Formula & Case & Theory & Remark & Harmonic wavenumber [cm-1] \\
\hline
a-SiO$_2$ (4.1 OH/nm²) & band of the Si-O stretch of O bonded to Hf and Si (mixed with the antisymmetric Hf-O stretch of O bonded to Hf and Si; the 3rd highest in wavenumber of 3 such; one mode per cell) at the reacting site after the step O-H* + (O)2HfCl2* → (O)3HfCl* + HCl (earlier: HfCl4 binds at O-H and loses Cl as HCl, then the grafted group loses Cl as HCl to another O-H), in-plane cell area of 1.5 nm² & PBEsol & such values missed their lab check in r2SCAN+rVV10; one small patch, and a learned potential made the glass; the product may have lower forms & 905 \\
H-terminated Si(100)-(2×1) (one H per dimer atom) & band of the Si-H stretch of SiH bonded to three Si (one mode per cell) at the reacting site after the step Si-H* + MoO2Cl2 → Si-MoO2Cl* + HCl, in-plane cell area of 1.2 nm² & rev-vdW-DF2 & the product may have lower forms & 2114 \\